| Compound | Space group | Case | Theory | Remark | Result |
|---|---|---|---|---|---|
| ZrNb2Si2C5 | P3m1 | P substituting for Si (site 2 of 2), 1 in 8 | r²SCAN | - | N(E) within ~0.4 eV of E_F 0.290 states/eV per atom |
| CsCl-type YbZn | - | Au replacing Zn (Au_Zn), 1 out of 16 | OFR2 | doubtful | N(E) within ~0.4 eV of E_F 0.547 states/eV per atom |
| Hf5Pt3 | I4/mcm | - | r²SCAN | - | N(E) within ~0.4 eV of E_F 0.956 states/eV per atom |
| SrLa3LiMg | I4/mmm | - | GGA-PBEsol | - | N(E) within ~0.4 eV of E_F 1.402 states/eV per atom; SrLa3Mg2–SrLa3Li2 mixing energy (P4/mmm endmembers as reference) 5.326 meV atom⁻¹ |
| SrPdSn3 | I4mm | neutral Sn vacancy defect (Vac_Sn) (9-fold site), calculated in a cell of 25 atoms | r²SCAN | - | N(E) within ~0.4 eV of E_F 0.354 states/eV per atom |
| Nb2Mn3Ge | P63/mmc | - | SOGGA | - | N(E) within ~0.4 eV of E_F 1.073 states/eV per atom; spin polarisation near the Fermi level 45.52 %; maximum atom-resolved spin moment 1.220 μB |
| Ti3Nb3Si4 | Amm2 | - | mBEEF | - | N(E) within ~0.4 eV of E_F 0.394 states/eV per atom |
| Hf3Ta2NbC6 | P3m1 | vanadium replacing Ta (site 1 of 2), 1 out of 6 | GGA-PBEsol | - | N(E) within ~0.4 eV of E_F 0.273 states/eV per atom |
| Ta2NbSi3C6 | P3m1 | - | GGA-PBEsol | - | N(E) within ~0.4 eV of E_F 0.224 states/eV per atom |
| WGe2 | I4/mmm | Mg replacing Ge (Mg_Ge), 1 out of 18 | GGA-PBEsol | - | N(E) within ~0.4 eV of E_F 0.302 states/eV per atom |
| Zr6CrN7 | R-3m | - | r²SCAN | - | N(E) within ~0.4 eV of E_F 0.295 states/eV per atom; spin polarisation near the Fermi level -5.34 %; maximum atom-resolved spin moment 2.402 μB |
| Zr4ZnGa | I422 | Sn replacing Ga (Sn_Ga), 1 out of 4 | HSE | - | N(E) within ~0.4 eV of E_F 0.783 states/eV per atom |